According to DFT-r2SCAN, the cesium tantalum molybdenum oxide CsTaMoO$_{6}$ (Imma) has a calculated minimum direct band gap of 2.62 eV and a calculated band gap including spin-orbit coupling of 2.55 eV.
At the DFT-r2SCAN level, the strontium gold arsenide Sr$_{2}$Au$_{3}$As (Fmmm) shows an ε$_{2}$^inter(3 eV) of 7.7 and an ε$_{2}$^inter(5 eV) of 5.1.
At the DFT-r2SCAN level, the strontium zirconium oxide SrZrO$_{3}$ (Cmcm) shows a main component V$_{zz}$ of the EFG tensor at Zr of -0.94 ×10²¹ V/m², an EFG asymmetry (Zr) of 0.12, a Zr quadrupolar coupling magnitude of 4.00 MHz and a highest ν$_{NQR}$(Zr) of 1.20 MHz.
According to DFT-r2SCAN, C$_{8}$H$_{4}$Br$_{2}$O$_{2}$ (C2/c) has an E$_{g}$ (r2SCAN, no SOC) of 3.77 eV.
At the r2SCAN+rVV10 level, the silver plutonium selenide AgPuSe$_{2}$ (P$\bar{4}$2$_{1}$m) shows a V/N of 25 Å3/atom.
According to DFT-r2SCAN, intermetallic FePt$_{9}$Al$_{2}$ (P4/mmm) has a ρλ figure of merit along the worst transport axis of 14.4 ×10⁻¹⁶ Ω m².
According to DFT-r2SCAN, Ca2Ga5Al3 (P-4m2) has a g(E$_{F}$) of 0.18 per eV per atom.
According to r2SCAN+U, the tantalum niobium vanadium oxide TaNbVO$_{6}$ (P$\bar{3}$1c) has an electron band mass of 1.60 m0.
At the DFT-r2SCAN level, intermetallic La$_{2}$Ag$_{3}$ZnGa$_{4}$ (P$\bar{4}$m2) shows an average net Bader charge per La atom of 1.56 e, an average net Bader charge per Ag atom of -0.75 e, an average net Bader charge per Zn atom of -0.18 e and an average net Bader charge per Ga atom of -0.17 e.
According to r2SCAN+rVV10, the gold plutonium chloride Au$_{2}$PuCl$_{6}$ (C2/c) has a V/N of 27 Å3/atom.
According to r2SCAN+rVV10, LaSnOTe$_{2}$ (P4/nmm) has a N_5d(E$_{F}$) of La in states/(eV·La atom) of 0.019, a N_4f(E$_{F}$) of La in states/(eV·La atom) of 0.006, a N_5s(E$_{F}$) of Sn in states/(eV·Sn atom) of 0.15, a N_5p(E$_{F}$) of Sn in states/(eV·Sn atom) of 0.14, a N_2p(E$_{F}$) of O in states/(eV·O atom) of 0.018 and a N_5s(E$_{F}$) of Te in states/(eV·Te atom) of 0.009.
At the DFT-r2SCAN level, KSb3O4Cl2 (Amm2) shows an average net Bader charge per K atom of 0.84 e, an average net Bader charge per Sb atom of 1.95 e, an average net Bader charge per O atom of -1.29 e and an average net Bader charge per Cl atom of -0.77 e.
According to r2SCAN with spin–orbit coupling, Zn2Ga2O5 (R3m) has a band gap E$_{g}$ including spin-orbit coupling (r2SCAN) of 1.71 eV.
According to DFT-HSE06, Li$_{2}$SiSe$_{3}$ (Cmc2$_{1}$) has a calculated minimum direct band gap of 3.46 eV and a calculated band gap including spin-orbit coupling of 3.27 eV.
At the DFT-r2SCAN level, the ytterbium gold antimonide YbAuSb (P6$_{3}$mc) shows an ε$_{2}$^inter(0.5 eV) of 25, an ε$_{2}$^inter(0.75 eV) of 21, an ε$_{2}$^inter(1 eV) of 18, an ε$_{2}$^inter(1.25 eV) of 15, an ε$_{2}$^inter(1.5 eV) of 12 and an ε$_{2}$^inter(2 eV) of 14.
At the DFT-r2SCAN level, the calcium manganese zirconium nitride CaMnZr$_{2}$N$_{4}$ (Cmcm) shows a V/N of 13 Å3/atom.